First-principles data

- TaRu<sub>3</sub>B (Pm-3m, cubic), Mo substitutional on Ta, site fraction 1/8: r²SCAN DOS within ~0.4 eV of E<sub>F</sub> 0.318 states/eV per atom
- VTe<sub>2</sub> (P-3m1, trigonal): r²SCAN DOS within ~0.4 eV of E<sub>F</sub> 0.722 states/eV per atom, degree of spin polarisation around E<sub>F</sub> 71.71 %, max. atomic spin moment m<sub>s</sub> 1.618 Bohr magnetons
- Ba<sub>3</sub>Zn<sub>2</sub>Pb<sub>4</sub> (C2/m, monoclinic): HSE06 DOS within ~0.4 eV of E<sub>F</sub> 0.217 states/eV per atom
- MoWP2O8F2 (P-1): PBEsol (remark: doubtful) DOS within ~0.4 eV of E<sub>F</sub> 0.323 states/eV per atom, degree of spin polarisation around E<sub>F</sub> -30.21 %, excess enthalpy over a mechanical mixture of C2/c WPO<sub>4</sub>F and C2/c MoPO<sub>4</sub>F -35.71 meV/atom
- TiCo<sub>6</sub>Al<sub>5</sub> (Cmmm, orthorhombic), neutral missing Al atom (site 3 of 3), periodic cell with 36 atoms: r²SCAN+rVV10 DOS within ~0.4 eV of E<sub>F</sub> 0.439 states/eV per atom
- C15 YbAl<sub>2</sub>, Ni substitutional on Al, site fraction 1/16: HSE06 DOS within ~0.4 eV of E<sub>F</sub> 0.439 states/eV per atom
- TiTe (P4/nmm, tetragonal), neutral N at an interstitial site, periodic cell with 32 atoms: r²SCAN+D3(BJ)-ATM DOS within ~0.4 eV of E<sub>F</sub> 0.647 states/eV per atom
- LaCu<sub>2</sub>Zn<sub>4</sub> (I4/mmm, tetragonal), Y substitutional on La, site fraction 1/4: r²SCAN+SOC DOS within ~0.4 eV of E<sub>F</sub> 0.294 states/eV per atom
- Pt<sub>7</sub>Cu<sub>2</sub> (P-31m, trigonal): HSEsol DOS within ~0.4 eV of E<sub>F</sub> 0.667 states/eV per atom
- VCo<sub>3</sub>Si<sub>5</sub> (I-4m2, tetragonal), neutral antisite vanadium on the Co sublattice (next to 8 Si), periodic cell with 36 atoms: PBEsol DOS within ~0.4 eV of E<sub>F</sub> 0.425 states/eV per atom
- L11 PdAg (R-3m, rhombohedral), neutral antisite Ag on the Pd sublattice, periodic cell with 32 atoms: r²SCAN DOS within ~0.4 eV of E<sub>F</sub> 0.417 states/eV per atom
- In<sub>5</sub>Al (Fmmm, orthorhombic): PBEsol DOS within ~0.4 eV of E<sub>F</sub> 0.455 states/eV per atom
- AuCu<sub>4</sub> (Immm, orthorhombic): r²SCAN+SOC DOS within ~0.4 eV of E<sub>F</sub> 0.284 states/eV per atom
- NbCrMo (Imma, orthorhombic): HSE06 DOS within ~0.4 eV of E<sub>F</sub> 0.698 states/eV per atom, excess enthalpy over a mechanical mixture of Fd-3m NbCr<sub>2</sub> and Fd-3m NbMo<sub>2</sub> 22.41 meV/atom
- Mg<sub>2</sub>TiRh<sub>4</sub>In (P4/mmm, tetragonal): r²SCAN DOS within ~0.4 eV of E<sub>F</sub> 0.265 states/eV per atom
- TiCo4Au (F-43m), V substituting for Ti, 1 in 4: LDA (remark: doubtful) DOS within ~0.4 eV of E<sub>F</sub> 1.369 states/eV per atom, degree of spin polarisation around E<sub>F</sub> -57.44 %, net spin magnetization integrated over the cell 16.78 Bohr magnetons, max. atomic spin moment m<sub>s</sub> 1.249 Bohr magnetons